DFT results

Ag1 F8 Na2 Rh1 (Cmmm)
functional: r2SCAN meta-GGA
mh* along c: 2.0 m_0
hole effective mass along the a axis: 18 m_0

K2TaVO6 (P4mm)
functional: r2SCAN meta-GGA
ab-plane hole mass: 1.1 m_0